Simulation summary

Compound & Case & Theory & Remark & Result \\
\hline
gas-phase reaction Co(EtCp)2 + H2 → Co(EtCp)H + EtCpH & - & transition-state theory on r2SCAN-D4//PBE0-D3(BJ) & not checked against measurements; the saddle lies below the separated products; the functionals disagree widely; a ground state's spin is unsure; the products need a change of spin; oxidative addition wasn't searched & log10 of the rate per molecule in s⁻¹ under 100 Pa of the co-reactant (200 °C) -10.2; log10 of the rate per molecule in s⁻¹ under 100 Pa of the co-reactant (300 °C) -7.7; log10 of the rate per molecule in s⁻¹ under 100 Pa of the co-reactant (400 °C) -6.0 \\
the gas-phase reaction Sb(OEt)3 + H2O → Sb(OH)(OEt)2 + EtOH & - & transition-state theory on ωB97M(2)//PBE0-D3(BJ) & not checked against measurements; the barrier from the reactants' complex may be much higher & log10 of the rate per molecule in s⁻¹ under 100 Pa of the co-reactant (200 °C) -3.4; log10 of the rate per molecule in s⁻¹ under 100 Pa of the co-reactant (300 °C) -2.5; log10 of the rate per molecule in s⁻¹ under 100 Pa of the co-reactant (400 °C) -1.9 \\
the gas-phase reaction Rh(iPr-amd)(C2H4)2 + NH3 → Rh(NH2)(C2H4)2 + HiPr-amd & iPr-amd: N,N'-diisopropylacetamidinato & transition-state theory on PBE0-D3(BJ) & not checked against measurements; the saddle lies below the separated products; the barrier from the reactants' complex may be much higher & log10 of the rate per molecule in s⁻¹ under 100 Pa of the co-reactant (200 °C) -2.8; log10 of the rate per molecule in s⁻¹ under 100 Pa of the co-reactant (300 °C) -0.6; log10 of the rate per molecule in s⁻¹ under 100 Pa of the co-reactant (400 °C) 1.0 \\
the gas-phase reaction BiH3 + NH3 → BiH2(NH2) + H2 & - & transition-state theory on CCSD(T)//PBE0-D3(BJ) & not checked against measurements; the barrier from the reactants' complex may be much higher & log10 of the rate per molecule in s⁻¹ under 100 Pa of the co-reactant (200 °C) -16.8; log10 of the rate per molecule in s⁻¹ under 100 Pa of the co-reactant (300 °C) -13.2; log10 of the rate per molecule in s⁻¹ under 100 Pa of the co-reactant (400 °C) -10.7 \\
the gas-phase reaction RuCp(allyl)(CO) + NH3 → Ru(allyl)(NH2)(CO) + CpH & - & transition-state theory on ωB97M-V//PBE0-D3(BJ) & not checked against measurements; the saddle lies below the separated products; the barrier from the reactants' complex may be much higher & log10 of the rate per molecule in s⁻¹ under 100 Pa of the co-reactant (200 °C) -19.7; log10 of the rate per molecule in s⁻¹ under 100 Pa of the co-reactant (300 °C) -15.8; log10 of the rate per molecule in s⁻¹ under 100 Pa of the co-reactant (400 °C) -13.1 \\
gas-phase reaction GaMe3 + H2S → GaMe2(SH) + CH4 & - & transition-state theory on r2SCAN-D4//PBE0-D3(BJ) & not checked against measurements; the barrier from the reactants' complex may be much higher & log10 of the rate per molecule in s⁻¹ under 100 Pa of the co-reactant (200 °C) -0.3; log10 of the rate per molecule in s⁻¹ under 100 Pa of the co-reactant (300 °C) 0.3; log10 of the rate per molecule in s⁻¹ under 100 Pa of the co-reactant (400 °C) 0.7 \\
the gas-phase reaction Sn(tBu)(NMe2)3 + NH3 → Sn(NH2)(NMe2)3 + isobutane & - & transition-state theory on ωB97M-V//PBE0-D3(BJ) & not checked against measurements; the barrier from the reactants' complex may be much higher & log10 of the rate per molecule in s⁻¹ under 100 Pa of the co-reactant (200 °C) -19.3; log10 of the rate per molecule in s⁻¹ under 100 Pa of the co-reactant (300 °C) -15.5; log10 of the rate per molecule in s⁻¹ under 100 Pa of the co-reactant (400 °C) -12.8 \\
gas-phase reaction GeI4 + H2O → GeI3(OH) + HI & - & transition-state theory on CCSD(T)//PBE0-D3(BJ) & not checked against measurements; the barrier from the reactants' complex may be much higher & log10 of the rate per molecule in s⁻¹ under 100 Pa of the co-reactant (200 °C) -9.2; log10 of the rate per molecule in s⁻¹ under 100 Pa of the co-reactant (300 °C) -7.1; log10 of the rate per molecule in s⁻¹ under 100 Pa of the co-reactant (400 °C) -5.5 \\
gas-phase reaction WO2Cl2 + H2O → WO2Cl(OH) + HCl & - & transition-state theory on CCSD(T)//PBE0-D3(BJ) & not checked against measurements; the barrier from the reactants' complex may be much higher & log10 of the rate per molecule in s⁻¹ under 100 Pa of the co-reactant (200 °C) -2.3; log10 of the rate per molecule in s⁻¹ under 100 Pa of the co-reactant (300 °C) -1.4; log10 of the rate per molecule in s⁻¹ under 100 Pa of the co-reactant (400 °C) -0.7 \\
the gas-phase reaction RhCp(cod) + NH3 → Rh(NH2)(cod) + CpH & cod: 1,5-cyclooctadiene & transition-state theory on ωB97M(2)//PBE0-D3(BJ) & not checked against measurements; the saddle lies below the separated products; the barrier from the reactants' complex may be much higher & log10 of the rate per molecule in s⁻¹ under 100 Pa of the co-reactant (200 °C) -17.5; log10 of the rate per molecule in s⁻¹ under 100 Pa of the co-reactant (300 °C) -13.4; log10 of the rate per molecule in s⁻¹ under 100 Pa of the co-reactant (400 °C) -11.1 \\
gas-phase reaction AlMeCl2 + HF → AlMeFCl + HCl & - & transition-state theory on PBE0-D3(BJ) & not checked against measurements; the saddle lies below the separated products; the reactants first form a complex; the barrier from the reactants' complex may be much higher & log10 of the rate per molecule in s⁻¹ under 100 Pa of the co-reactant (300 °C) 6.7; log10 of the rate per molecule in s⁻¹ under 100 Pa of the co-reactant (400 °C) 6.2 \\
the gas-phase reaction SiPh(OMe)3 + H2O → SiPh(OH)(OMe)2 + MeOH & - & transition-state theory on PBE0-D3(BJ) & not checked against measurements; the barrier from the reactants' complex may be much higher & log10 of the rate per molecule in s⁻¹ under 100 Pa of the co-reactant (200 °C) -8.9; log10 of the rate per molecule in s⁻¹ under 100 Pa of the co-reactant (300 °C) -7.1; log10 of the rate per molecule in s⁻¹ under 100 Pa of the co-reactant (400 °C) -5.8 \\